Computed values

an orthorhombic Sc₂ZrO(130) slab (space group Cmmm) was studied in DFT (r2SCAN), where its surface energy γ equals 1.54 J m-2.